orthorhombic BaGe2: calculated and measured properties

Density: calculated: HSE06 5.12 g/cm³; r²SCANh 5.11 g/cm³; r2SCAN 5.1 g/cm³; r²SCAN+rVV10 5.22 g/cm³; PBEsol 5.42 g/cm³; HSEsol 5.33 g/cm³ | experiment: 5.14 g/cm³ (orthorhombic BaSi2 type)
Band gap: calculated: GW (G₀W₀@HSE06) 1.17 eV; HSEsol 0.87 eV; HSE06 with spin-orbit coupling 1.04 eV; HSE06 0.93 eV; r²SCANh 1.19 eV; DD-RSH-CAM with spin-orbit coupling 0.97 eV; r2SCAN 0.81 eV; r²SCAN+rVV10 0.74 eV; PBEsol 0.40 eV; G0W0 with spin-orbit coupling 1.11 eV | experiment: 1.0 eV (orthorhombic)